First-principles data

Formula	System	Method	Remark	two-surface average ionization energy (IE) [eV]
unsupported (210) thin film of brookite-phase TiO2 with 6 cation layers	Miller indices referred to a 9.2 × 5.4 × 5.1 Å cell, clean surface	one-shot HSE06 on r2SCAN+rVV10 orbitals and geometries	not checked against measurements; the k-mesh can miss a band edge	8.20